Simulation summary

yttrium nickel selenide (Y5NiSe4) (#87) by WC -> DOS within ~0.2 eV of EF 0.662 states/eV per atom
U-Re-Os-Al compound U4ReOsAl6 (#164), uniaxial [0001] strain of +4.5% by r2SCAN -> DOS within ~0.4 eV of EF 0.888 states/eV per atom, spin polarisation in the vicinity of the Fermi level 59.65 %, highest spin magnetic moment among all atomic sites 2.382 Bohr magnetons
lead zinc sulfide (Pb3ZnS4) (#215) by PET-OMat-S (machine-learned potential) (remark: without LO-TO splitting) -> maximum zone-center phonon frequency (no LO-TO splitting) 257 cm-1
TiCs2F2I4 (#12), same cell size and shape as Cs2TiF2Br4 by HSEsol -> theoretical Eg 1.38 eV
D022 NbAl3 (I4/mmm) by PBEsol -> DOS within ~0.2 eV of EF 0.157 states/eV per atom, ⟨vF⟩ 2.952 10⁵ m/s
gamma AlTi, uniaxial [001] strain of +1% by LDA (VWN) -> theoretical Eg 0.00 eV [experiment: unstrained AlTi (phase not stated): band gap 0 eV (metallic, no gap)]
Ba2IrO4 (I4/mmm), -0.8% biaxial strain in the (100) plane by OFR2 -> DOS within ~0.2 eV of EF 0.531 states/eV per atom
strontium cobalt indium fluoride (SrCoInF7) (#15) by PBE+U -> net spin moment 0.00 μB/atom
Al8Sn (I4/mmm) by PET-MAD-S 1.6 (machine-learned potential) -> G_Hill 23.87 GPa, Hill Young's modulus EH 65.21 GPa, c11 111.3 GPa, c12 64.86 GPa, c13 67.16 GPa, c33 109.8 GPa
LiNbPt2 (P4/mmm) by PBEsol (remark: doubtful) -> c33 180.6 GPa
Fe-Co-Ni compound Fe4Co3Ni (#47) by EAM (force field) (remark: without LO-TO splitting) -> maximum zone-center phonon frequency (no LO-TO splitting) 318 cm-1
fcc Fe (Fm-3m), -1.5% uniaxial strain along [110] by LDA -> net spin moment 2.37 μB/atom [experiment: Fe (fcc, Fm-3m): saturation moment per atom 2.5 μB (film, metastable fcc, epitaxial, high-spin, lattice constant 3.65 A)]
TiRuPt2Si5 (P3m1) by HLE17 -> DOS within ~0.2 eV of EF 0.409 states/eV per atom
Ga2ZnSeTe3 (#5) by PBEsol+D3(BJ) (remark: doubtful: it includes the strain energy of another functional's geometry) -> formation energy from the elements -0.32 eV per atom
Al2In2NAs3 (#115) by GFN1-xTB (tight binding) -> atomic volume 20.9 Å^3/atom
Nb-Co-Ti compound NbCo6Ti5 (#65) by PBEsol -> net spin moment 0.42 μB/atom
W3TaS5Te3 (#156) by rev-vdW-DF2 -> atomic volume 20.9 Å^3/atom
C2N2 (#61) by HSE06+D3 (remark: doubtful: the cell may not be fully relaxed) -> directional harmonic mean hole mass ⟨1/mh*⟩⁻¹ 3.291 m₀
AgRaSCl (#129) by PBEsol -> Debye temperature derived from elastic moduli 177.3 K
chalcopyrite InAgTe2, at 4 gigapascals by PBEsol (remark: doubtful: the gap is so narrow that the bands may be inverted) -> directional harmonic mean hole mass ⟨1/mh*⟩⁻¹ 0.076 m₀
Fe-Co compound Fe2Co5 (#166), same cell size and shape as Ru2Co5 by r2SCAN -> average nearest-neighbor distance ⟨dNN⟩ 2.528 Å, mean Fe-site bond distance (CN = 12) 2.582 Å
CBr4N2S3 (Pna21), at 2 GPa by rVV10 -> directional harmonic mean hole mass ⟨1/mh*⟩⁻¹ 2.155 m₀
Ca5Se2I6 (#12) by r2SCAN+rVV10 -> volumetric mass density 3.845 g/cm3, average nearest-neighbor distance ⟨dNN⟩ 2.990 Å, lattice parameter along the a axis 15.64 Å, length of lattice vector b 4.326 Å, length of lattice vector c 14.64 Å, ∠(a, c) of the conventional cell 102.5 °
cesium molybdenum iodide (Cs2MoI6) (#164) by PBEsol -> theoretical Eg 0.00 eV